Simulation summary

When 4Hb-tantalum disulphide (+0.5% equibiaxial strain in (0001)) is calculated with rev-vdW-DF2, the average DOS within approximately ±0.4 eV of the Fermi level is 0.530 states/eV per atom, the strain energy per atom is 0.681 meV atom⁻¹ and the mean in-plane stress (negative in compression) is 1.190 GPa.